SiH2Cl* dissociation into SiHCl* + H* on ScSi(010) (Sc/Si termination, c < a < b setting); RPBE//rev-vdW-DF2 (remark: no saddle, as the path falls straight to the products); top of the proposed energy profile, referenced to the adsorbed reactant 0.29 eV
diffusion of the Ni vacancy along the (111) twin boundary in MnP-type NiSi; r2SCAN (remark: not checked against measurements); segregation energy relative to the same defect in bulk NiSi (negative = favourable) -0.32 eV
wurtzite gallium nitride, (Vac_N + Vac_Ga) complex, N↑ − N↓ equivalent to 1 μB at q = -1 and 0 μB at q = -2; DD-r2SCAN (remark: such values missed their lab check); reorganisation energy λ for q = -1, starting at the q = -2 equilibrium geometry 0.60 eV; Huang-Rhys parameter for charge state -1, from the relaxed geometry of charge state -2 14; effective harmonic phonon energy of the q = -1 potential energy curve in the -1/-2 configuration coordinate diagram 37 meV; reorganisation energy λ for q = -2, starting at the q = -1 equilibrium geometry 0.67 eV; Huang-Rhys parameter for charge state -2, from the relaxed geometry of charge state -1 15; effective harmonic phonon energy of the q = -2 potential energy curve in the -1/-2 configuration coordinate diagram 40 meV
pair of neutral N and I atoms in vacuum, lowest-lying state found, taken as positive with the positive pole at I; scalar-relativistic r2SCAN; dipole moment function μ(R) at R = 0.2 Å -2.09 D; dipole moment function μ(R) at R = 0.25 Å -2.47 D; dipole moment function μ(R) at R = 0.3 Å -3.00 D; dipole moment function μ(R) at R = 0.35 Å -3.99 D; dipole moment function μ(R) at R = 0.4 Å 1.81 D; dipole moment function μ(R) at R = 0.45 Å 2.13 D
reaction Al(EtCp)(CH3)2* → Al(CH3)2* + (EtCp)* on Al-terminated RuAl(100); RPBE//rev-vdW-DF2; barrier height from the adsorbed reactant to the transition state 0.46 eV; ETS − E(gas-phase reactant) 0.24 eV
Re2LaSi2 in Imma, relaxed using the r2SCAN functional, a the shortest axis and c the longest; r2SCAN + SOC; ρ₀λ product along a (constant mean free path approximation) 22.6 ×10⁻¹⁶ Ω m²; product of bulk resistivity and electron mean free path for current along b, with constant mean free path 28.9 ×10⁻¹⁶ Ω m²; (ρ₀λ)_c, constant mean free path 120 ×10⁻¹⁶ Ω m²; ratio λ/⟨σ⟩ of mean free path to direction-averaged conductivity (constant λ) 34.4 ×10⁻¹⁶ Ω m²
the reaction Mo((CH3)3CN)(N(CH3)2)* → Mo((CH3)3CN)* + N(CH3)2* on Mo(321); optB88-vdW//rev-vdW-DF2 (remark: this method puts whole depositions too far uphill; a ligand is bound by another atom than usual); reaction energy with each species adsorbed separately -0.42 eV
the gas-phase dissociative electron attachment e⁻ + CF3CH2CHF2 → CHF2CH2⁻ (as loosely held pieces) + CF3, parent molecule: 1,1,1,3,3-pentafluoropropane; PBE0-D3(BJ)//ωB97X-D3(BJ) (remark: not checked against measurements); thermochemical threshold at 0 K 2.36 eV
β-Si3N4(0001) with 6.0 OH and 6.0 NH per nm², carrying the product of O-H* + Ru(EtCp)2 → O-Ru(EtCp)* + EtCpH, reaction Ru(EtCp)* + H2 → RuH(EtCp)* + H* (with that H on an atom that held the fragment), 1.50 nm² surface unit cell; ωB97M-V//r2SCAN+rVV10 (remark: not checked against measurements; the slab has a lower form); apparent barrier (transition state vs. separated reactants) 0.61 eV; reaction energy with the products still adsorbed, referenced to the separated reactants -0.10 eV
180-degree domain wall lying in (010) in ferroelectric Pca21 ZrO2, tetragonal pattern retained, polar layers in registry, εa = +3% and εb = 0% normal to the polar axis; r2SCAN (remark: not checked against measurements); domain wall energy density 234.3 mJ/m²; barrier for the whole wall to move one step, with oxygen staying in its cation tetrahedron 34.2 mJ/m²; cross-wall polarization change (O staying in its cation tetrahedron) 86.1 μC cm⁻²
N occupying the oxygen site in amorphous 4:1:1 In-Ga-Zn oxide, fourfold-coordinated O site, originally 1.98 Å from Ga, 2.05 Å from Zn, 2.11 and 2.21 Å from two In, Fermi level at the bottom of the conduction band, ½N2 and ½O2 as references; HISS (remark: a learned potential made the glass; not checked against measurements, and a related check on crystals missed; one site in one model; may include the glass's own relaxation; includes a lasting rearrangement of the glass); E^f (q = +1) 5.61 eV
diamond cubic Si in Fd-3m, interstitial Tc, in its lowest form at each charge; r2SCAN; trace of the relaxation volume tensor for q = +1, EF at the VBM 2.0 Å³; relaxation volume in charge state +1 with the Fermi level at the conduction band minimum -0.8 Å³; sensitivity of the defect formation energy to biaxial tensile strain in the (001) plane, charge state +1, electron chemical potential at the VBM -16 meV/%; first derivative of the defect formation energy with respect to tensile strain, [110] uniaxial stress, q = +1, Fermi level pinned at the top of the valence band -7 meV/%
surface reaction CH3C(CH)C(CH)CH3* + O* ⟶ CH3C(C)C(CH)CH3* + OH* on the Ru(10-11) slab; harmonic transition-state theory on r2SCAN+rVV10//rev-vdW-DF2 (remark: the same calculation in rev-vdW-DF2 missed its lab check on barriers); log10(kf/s⁻¹) at 200 °C, per site at unit coverages -0.1; log10(kf/s⁻¹) at 300 °C, per site at unit coverages 2.3; log10(kf/s⁻¹) at 400 °C, per site at unit coverages 4.0; log10 of the reverse rate constant in s⁻¹ at 300 °C, per site at unit coverages 1.1
amorphous InGaZnO4 (cooled at 270 K/ps), Ga atom (with a share of the trapped electrons; neighbours O at 1.84, 1.96 and 1.99 Å; nearest metal Ga at 2.46 Å; 3.64 Å from the defect) at interstitial H (charge -1; as a hydroxyl; nearest metals Zn at 2.6 Å, In at 2.6 Å, In at 2.7 Å, Ga at 3.0 Å and In at 3.4 Å); r2SCAN (remark: not checked against measurements; a learned potential made the glass; metals trap two of the electrons, and in HSE06 such forms are almost never as stable as charge +1; without the cell's charged background, about 0.2 eV higher per unit of positive charge; with the core hole its sign may differ); initial-state Ga 1s core-level shift (CLS) from the mean Ga binding energy in the defect-free film 0.45 eV; ΔEB(Ga 1s, initial state) with respect to the same site in the defect-free cell 0.31 eV
gas-phase reaction Zn(NiPr2)2 → ZnH(NiPr2) + iPrN=CMe2; PBE0-D3(BJ) (remark: not checked against measurements); ΔH‡_298K for a single step 166.2 kJ mol⁻¹; Δ‡S (one step, 298 K, 1 bar) -8 J/(mol K)
gas-phase reaction Al(CH3CH(CH2)CH3)2(CH3O) → Al(CH3CH(CH2)CH3)2 + CH3O; ωB97M-V//PBE0-D3(BJ) (remark: not checked against measurements); ΔH_298K of reaction 490.2 kJ mol⁻¹